First-principles data

Calculations on the neutral V_S defect (site 3 of 3) in ordered Hg₀.₂₅Zn₀.₇₅S₀.₇₅Te₀.₂₅ (space group Cm, no. 8) (cell size N_atoms = 32) with DFT (LDA) yield a computed largest eigenvalue gap in the neighborhood of the Fermi level of 0.204 eV and a computed gap between the highest occupied and lowest unoccupied levels of 0.204 eV. Calculations on the In_Zn defect (site 2 of 2) in Zn₂HgBeTe₄ (space group I-4, no. 82) (on 1 of 10 sublattice sites) with DFT-PBEsol (remark: doubtful) yield a substitution energy of 1.0 eV. Calculations on the F_O defect in TlBaO₆I (space group P312, no. 149) (on 1 of 18 sublattice sites) with MN15 yield a computed largest eigenvalue gap in the neighborhood of the Fermi level of 3.138 eV, a computed gap between the highest occupied and lowest unoccupied levels of 3.138 eV, a total magnetic moment per cell of 1 μB and a largest atomic spin magnetic moment of 0.229 μB. With SCAN, we obtain for SrLi₂AsH(100) (space group Cmcm, no. 63) (d_slab = 8.4 Å) a CBM depth below vacuum of 2.1 eV. Calculations on the neutral Ga_Te defect in a sheet of ordered GaTe₀.₅Se₀.₅ (cell size N_atoms = 32) with HISS (remark: doubtful) yield a CBM depth below vacuum of 4.7 eV. Calculations on Mn₂La₃N₅(010) (space group Immm, no. 71) (d_slab = 5.6 Å) with DFT-PBEsol (remark: not the ground state) yield a surface energy per unit area of 1.4 J/m^2. Measurements on undoped TiMgO3 (R-3) find a band gap of 3.7 eV (298 K). With r2SCAN+D3(BJ), we obtain for the Bi_Ti defect in ilmenite-type TiMgO₃ (on 1 of 8 sublattice sites) a computed largest eigenvalue gap in the neighborhood of the Fermi level of 1.736 eV and a computed gap between the highest occupied and lowest unoccupied levels of 0.457 eV. Calculations on a slab cut parallel to the (10-10) plane of AlGa₂Pd₂ (thickness t ≈ 11 Å (ordered-cell indices), Sn substitution at the outermost Ga sites) with DFT-PBEsol yield an average nearest-neighbor distance ⟨d_NN⟩ of 2.514 Å, a thickness excluding van der Waals radii of 10.19 Å and a separation between a replacement atom and the closest atom in the rest of the thin film of 2.561 Å. Calculations on the Pb_Bi defect in BiGaPt₅ (space group P4/mmm, no. 123) (on 1 of 4 sublattice sites) with r2SCAN+SOC yield a substitution energy of -0.3 eV. Calculations on the neutral Se_Te defect (site 1 of 3) in ordered CdS₀.₁₂₅Se₀.₂₅Te₀.₆₂₅ (space group Pmm2, no. 25) (relative to the pure elements, supercell of 32 atoms) with revTPSS (remark: doubtful: it includes the strain energy of another functional's geometry) yield a formation energy of -0.4 eV. Calculations on Pd₂P (space group Cmc2₁, no. 36) with AM05 (remark: doubtful: it includes the strain energy of another functional's geometry) yield a formation energy of -0.5 eV/atom. Calculations on the Pb_As defect in a sheet of AsP₃ (on 1 of 12 sublattice sites) with HSE12s yield a computed largest eigenvalue gap in the neighborhood of the Fermi level of 1.108 eV, a total magnetic moment per cell of 1 μB and a largest atomic spin magnetic moment of 0.173 μB. Calculations on ordered In₀.₅Ga₀.₅Se₀.₇₅Te₀.₂₅ (space group Pm, no. 6) with vdW-DF yield a volume per atom of 33 Å³/atom. With DFT-HSE06, we obtain for Cu₅Ni₆Ta(001) (space group P2/m, no. 10) (d_slab = 12.2 Å) a work function φ of 4.6 eV. Calculations on Sn4BiAsP (space group P21/m) with MACE-MPA-0 (machine-learned potential) (remark: doubtful: it relaxed to a cell whose proportions differ from the given one's by over 8%) yield a volume per atom of 27 Å³/atom. With DFT (LDA), we obtain for ZnCd₂SeTe₂(010) (space group Cm, no. 8) (d_slab = 6.6 Å) a VBM depth below vacuum of 5.5 eV. Calculations on NbTi(110) (space group I4/mmm, no. 139) (d_slab = 11.4 Å) with DFT-HSE06 (remark: doubtful: it includes the strain energy of another functional's geometry) yield a surface energy per unit area of 2.0 J/m^2. With MS1, we obtain for Rh₄ZrMg₂Ge (space group P4/mmm, no. 123) an average DOS within approximately ±0.4 eV of the Fermi level of 0.271 states/eV per atom. Calculations on the Pd_Ge defect in Hf₂Ge (space group I4/mcm, no. 140) (dopant: Pd, 25%) with DFT-PBEsol yield an average DOS within approximately ±0.4 eV of the Fermi level of 0.699 states/eV per atom. With DFT-PBEsol, we obtain for Al₂RhFe (space group P4/mmm, no. 123) a longitudinal sound speed in the polycrystalline material of 7.093 km/s, a transverse sound velocity v_t of the polycrystalline aggregate of 4.067 km/s and a θ_D^el of 583.1 K. Calculations on Ga₃NiRu₂Zr₃(10-10) (space group P-62m, no. 189) (d_slab = 6.1 Å) with DFT-HSE06 yield an average DOS within approximately ±0.2 eV of the Fermi level of 0.443 states/eV per atom. Calculations on PdPt₂Ge₄ (space group R-3m, no. 166) with DFT (LDA) yield an average DOS within approximately ±0.2 eV of the Fermi level of 0.344 states/eV per atom. Calculations on Ga₃Co₄V (space group I4/mmm, no. 139) with DFT-r2SCAN (remark: without LO-TO splitting) yield a highest phonon wavenumber at q = 0 (without LO–TO splitting) of 293 cm-1. Calculations on the Sr_Ba defect in Zn₄Mg₄Ba₃ (space group I-42m, no. 121) (on 1 of 9 sublattice sites) with DFT-HSE06 yield a substitution energy of 0.1 eV. Calculations on the Si_P defect (4-fold site) in AlCa₃Na₃P₄ (space group P6₃mc, no. 186) (on 1 of 16 sublattice sites) with DFT-PBEsol yield a substitution energy of 2.5 eV. In the lab, bulk GeBiSbTe4 (trigonal, R-3m) shows a band gap of 0.2 eV. Calculations on a two-dimensional structure of GeBiSbTe₄ (space group C2/m, no. 12) (1-layer) with HSE06@PBE yield a computed energy band gap of 1.2 eV. With PET-MAD-S 1.6 (machine-learned potential), we obtain for the Cd_Cu defect in CuPdHf₆ (space group C2/m, no. 12) (on 1 of 4 sublattice sites) a substitution energy of 0.6 eV. Calculations on the (100) surface of ZrNi5B2 (space group Immm) (5.1 Å film) with DFT-HSE06 (remark: doubtful: it includes the strain energy of another functional's geometry) yield a surface energy per unit area of 2.5 J/m^2. Calculations on Cr₂Hf₃N₅(001) (space group I4/mmm, no. 139) (d_slab = 10.9 Å) with DFT-HSE06 yield a largest atomic spin magnetic moment of 3.121 μB. Calculations on Zr₄CO (space group P2/m, no. 10) with DFT-PBEsol yield a volume per atom of 16 Å³/atom. Calculations on the neutral Fe_Zn defect in ZnFeTa₄ (space group P4/mcc, no. 124) (relative to the pure elements, supercell of 24 atoms) with SevenNet-0 (machine-learned potential) yield a formation energy of -0.4 eV. With r2SCAN+D3(BJ), we obtain for the (110) surface of SrCuGe (space group I41md) (4.6 Å film) an average DOS within approximately ±0.2 eV of the Fermi level of 0.402 states/eV per atom.